## wurtzite gallium nitride (P63mc), defect pair of B incorporated on the Ga sublattice and P incorporated on the N sublattice, charge +1, spin 1/2, about Cs symmetry, nucleus: Ga with 4 N at 1.95 to 2.09 Å, 3.1 Å from the atom with the most spin
HSE results
remark: this charge is never the stable one; the isotropic part lacks core polarization
gallium-69 hyperfine parameter along the principal axis of weakest coupling: -23.5 MHz
⁶⁹Ga A-tensor eigenvalue of intermediate magnitude: -28.6 MHz
principal value of A(⁶⁹Ga) with the greatest magnitude: -29.2 MHz

## ZB gallium arsenide, defect pair of C incorporated on the As sublattice and antisite Ga on the As sublattice, charge 0, spin 1/2, about Cs symmetry, nucleus: Ga with 3 As at 2.41 to 2.48 Å and 1 Ga at 2.52 Å, 2.52 Å from the atom with the most spin, mean of 2 alike
HSE results
remark: probably depends on the cell's size; the isotropic part lacks core polarization
gallium-69 hyperfine parameter along the principal axis of weakest coupling: 117 MHz
⁶⁹Ga A-tensor eigenvalue of intermediate magnitude: 120 MHz
principal value of A(⁶⁹Ga) with the greatest magnitude: 252 MHz